Computed values

With HSE06 on r²SCAN geometries, we obtain for an O atom (bonded to 3 Ga; 3.73 Å from the defect) at interstitial H (charge -1; as H on metal; nearest metals Ga at 1.6 Å, Ga at 2.3 Å, Ga at 2.6 Å, Ga at 3.0 Å and Ga at 3.2 Å) in amorphous gallium-zinc oxide (5:1 Ga:Zn) (remark: such values missed their lab check; a learned potential made the glass; usually not the lowest form at this charge) a ¹⁷O QCC (C_Q) of 4.07 MHz.

With r²SCAN on rescaled PBEsol geometries, we obtain for cleavage through a sheet of Ca on Co sites in the (0001) plane of Co (P63/mmc) (4.78 Ca per nm² or 1 per 4 primitive cells of the plane, neutral cell, cut between atomic planes 1.98 Å apart) (remark: not checked against measurements) an energy per unit cross-sectional area to cleave into two relaxed surfaces of 1.245 J/m².

Calculations on a Zn atom (neighbours O at 1.91, 1.99 and 2.00 Å; H at 1.62 Å; nearest metal In at 3.01 Å; 1.62 Å from the defect) at an O vacancy with one H 3.9 Å away (charge -1; as H on metal; the missing O was bonded to 2 In and 1 Zn; the metals nearest to the vacant site are Ga at 1.1 Å, Zn at 1.8 Å, Zn at 2.0 Å, In at 3.3 Å and Zn at 3.4 Å) in amorphous In-Ga-Zn-O (In:Ga:Zn = 3:1:1) with LAK on r²SCAN geometries (remark: such values missed their lab check; a learned potential made the glass; it may ionize in a larger cell; metals trap two of the electrons, and in HSE06 such forms are almost never as stable as charge +1) yield a ⁶⁷Zn quadrupole coupling constant (C_Q) of 15.8 MHz and an asymmetry ηQ of the quadrupole coupling tensor of 0.49.

With HSE06 on r²SCAN geometries, we obtain for an O atom (bonded to 2 Ga and 1 Zn; to 2 Ga and 2 Zn without the defect; 2.50 Å from the defect) at an O vacancy (charge +2; the missing O was bonded to 2 Ga and 1 Zn; nearest metals Ga at 2.0 Å, Ga at 2.3 Å, Zn at 2.5 Å, Ga at 3.1 Å and Ga at 3.4 Å) in amorphous gallium-zinc oxide (2:1 Ga:Zn) (remark: such values missed their lab check; a learned potential made the glass; includes a lasting rearrangement of the glass; the sign means little, as η is near 1) a ¹⁷O QCC (C_Q) of 4.47 MHz.

Calculations on interstitial Ca (Ca_i) diffusion in theta-alumina (path: the lowest for long-range travel along one line, charge +2) with r²SCAN (remark: not checked against measurements) yield an Em of 0.94 eV, an activation volume for migration (positive when the barrier increases with pressure) of 3.4 Å^3, a rate of change of the diffusion barrier with equibiaxial tensile strain in the (001) plane of -180 meV/% and a dE_m/dε (uniaxial stress ∥ [100], tensile ε > 0) of -137 meV/%.

With GGA-PBEsol, we obtain for the band of the O-H stretch of OH bonded to Si (one mode per cell) at the reacting site before the step O-SiMe3* + Al2Me6 → O-Al2Me5* + SiMe4 (earlier: SiMe3(NMe2) binds at O-H and loses NMe2 as HNMe2) on α-cristobalite SiO2(101) with 4.9 single silanols per nm² (1.6 nm² cell) (remark: such values missed their lab check in r2SCAN+rVV10) an ω_harm of 3608 1/cm.

With r²SCAN+rVV10, we obtain for the Mo(110)/wz-Al0.67Sc0.33N(0001)/Mo(110) heterostructure under short-circuit conditions (8 cation planes thick, ordered alloy with zigzag chains of the rarer cation, bcc Mo strained to fit the film, abrupt single-domain model, with Al in place of the metal of the electrode's first plane at its top interface, polarized away from the top interface, at the interface that the polarization points toward) (remark: not checked against measurements; an electrode reconstructed) an interface distance d from the film's terminal cations to the electrode's first atomic layer of 2.58 Å, a first-layer buckling of the electrode of 0.44 Å, a Q_Bader/A of the electrode's nearer half of -3.23 e/nm², an average net Bader charge of the outermost N in the film of -2.21 e and a Δz_max of the film's N beyond its outermost cations of -0.30 Å.

Calculations on Al,Ta-codoped polar orthorhombic HfO2 (Pca2₁) with 6.25% Al and 6.25% Ta on the cation sites ((001) thin film, 0% epitaxial strain, one Hf28Al2Ta2O64 SQS supercell, lowest unconstrained path found for ferroelectric switching of 32 f.u.) with r²SCAN+rVV10 yield a V‡ per cation site of 32.88 Å^3 and a computed bandgap energy (at the transition state) of 4.38 eV.

With DD-RSH-CAM, we obtain for Li incorporated on the B sublattice in Al7BN8 (No. 8) (chemically ordered alloy) a 300 K emission peak width (FWHM) for capture of a CBM electron by the -1 charge state of 0.65 eV.

Calculations on Y on Ti's site in Ti2N (P42/mnm) (rich limits set by the pure elements or spontaneous vacancies, ignoring other compounds) with optB86b-vdW on r²SCAN geometries (remark: not checked against measurements) yield a defect formation energy of dissolved Y, Ti-rich chemical potentials, bulk Y reference of 1.88 eV and a defect formation energy of dissolved Y, N-rich chemical potentials, bulk Y reference of -0.30 eV.

With DD-r²SCAN + one-dimensional multiphonon theory with HSE06 coupling, we obtain for Cu incorporated on the Zn sublattice paired with a Zn vacancy defect in ZnO (zinc oxide) (total spin moment of 2 μB in the -1 charge state and 1 μB in the -2 charge state, with a metastable structure in the -1 charge state) (remark: the carrier changes its orbital on the way; other routes probably dominate; such values missed their lab check badly, and real capture can be far faster) a direct NMP electron capture cross section, 300 K, charge state -1 of 1.3e-22 cm².

With PBEsol ΔSCF on HSE06 geometries, we obtain for an O atom (bonded to 3 Ga at 1.96 to 2.02 Å and 1 In at 2.24 Å; 3.0 Å from the defect's centre; 6.3 Å into the amorphous InGa3Zn2O8 from the other interface) at interstitial O (charge -2; 6.5 Å into the amorphous InGa3Zn2O8 from the interface) in a stack of a-Al2O3/a-InGa3Zn2O8 stack (remark: atoms' shifts narrowly missed their lab check; one small model of the interface; includes a wider rearrangement of the stack; atoms move off their sites) a XPS binding-energy shift of O 1s from the same atom's defect-free value of -0.99 eV, an O 1s binding-energy shift excluding final-state screening, vs. the same atom with no defect of -1.21 eV and a final-state contribution to the O 1s core-level shift relative to the same atom without the defect of 0.22 eV.

Calculations on the reaction Sn* + 4 F* + iPrOH(g) → Sn vacancy + SnF3(OiPr)(g) + HF(g) at a top Sn atom (originally bonded to 5 O and 1 F) on fluorinated rutile SnO2(110), with 9.3 F per nm² (1.29 nm² cell) with ωB97M-V//r²SCAN+rVV10 (remark: r2SCAN+rVV10 missed its lab check on which materials etch; sensitive to the slab's thickness) yield an overall reaction energy, normalised to the number of atoms removed of 6.10 eV.

With RPBE on r²SCAN+rVV10 geometries, we obtain for a shorted metal-ferroelectric-metal structure of Pca2_1 Hf0.5Zr0.5O2(001) with Mo(110) as top and bottom electrodes (8 cation planes thick, ordered alloy, bcc Mo strained to fit the film, abrupt single-domain model, polarization counted from cubic fluorite, with V in place of all the outermost cations and 1/2 O added for each outermost cation at its top interface, at the top electrode) (remark: the same calculation in r2SCAN+rVV10 missed its lab check; sensitive to spin; includes any change in the interface's bonding) a Φn(P away from electrode) − Φn(P toward electrode) of -0.11 eV.

With r²SCAN ΔSCF on r²SCAN+rVV10 geometries, we obtain for an O atom (bonded to O, and to Ge of the surface) of intact adsorbed O2 on bare Si0.5Ge0.5(100) in the p(2×2) buckled-dimer reconstruction (adsorption density 0.82 nm⁻²) (remark: not checked against measurements; one random arrangement of the alloy; at best metastable, as a reacted form is lower) an initial-state contribution to the O 1s core-level shift relative to O bonded to 2 H in gas-phase H2O of 1.23 eV.

With LAK ΔSCF on r²SCAN geometries, we obtain for a Ga atom (neighbours O at 1.87, 1.87, 1.94, 2.01 and 2.01 Å; nearest metal Zn at 2.87 Å) in amorphous In-Ga-Zn-O (In:Ga:Zn = 1:3:6) (pristine, quenched model 7) (remark: not checked against measurements; a learned potential made the glass) a Ga 2p binding energy relative to the average for gallium in the defect-free film of -0.20 eV.